DFT results

We ran r²SCAN on Ti4AuIn3 (P4/mmm) and found that its D_calc is 8.275 g/cc, its ⟨dNN⟩ is 2.923 Å, its a-axis length is 2.979 Å, its lattice constant c is 16.58 Å and its average nearest-neighbor distance at the 12-coordinate Ti site is 2.963 Å.